Computed values

PET-OMat-S (machine-learned potential) gives FeCo2Pt5 in Amm2 a ΔE relative to the Cmmm configuration of -12.48 meV per atom. GGA-PBEsol gives YTaBi$_{2}$O$_{8}$ in Imm2 (remark: doubtful: the cells may differ in a second way, such as a distortion that only some of them made, so their differences needn't come from the stated change) a ΔE relative to the Cmmm configuration of -11.20 meV per atom. BEEF-vdW predicts that Sc4CSeS2 in Imma (Imma order with 62% unlike pairs) (remark: doubtful: it includes the strain energy of another functional's geometry) has a ΔE relative to the Cmmm configuration of 71.13 meV per atom. HSE06 hybrid DFT gives GaTaO4 in Imm2 a ΔE relative to the Cmmm configuration of 34.22 meV per atom. PET-OMat-S (machine-learned potential) predicts that Pb4SSeTe2 in P2/m has a ΔE relative to the Cmmm configuration of -36.33 meV per atom. HSE12s predicts that TaMo$_{6}$Cr in Cm (remark: doubtful: it includes the strain energy of another functional's geometry) has a ΔE relative to the Cmmm configuration of -10.01 meV per atom.